Computed values

PBEsol ΔSCF on r2SCAN+rVV10 geometries run on clean m-ZrO2(-111), F atom (bonded to W; F-W 1.83 Å; one of 2 alike) of intact adsorbed WF6, adsorbate coverage of 0.75 per nm² (remark: its lab check passed, but had no case like this; at best metastable, as a reacted form is lower; less sure, as electrons probably drifted into a level that the hole pulls down) finished: core-level F 1s binding energy (from the vacuum level of the adsorbate-free surface, calibrated to one measured line) = 691.05 eV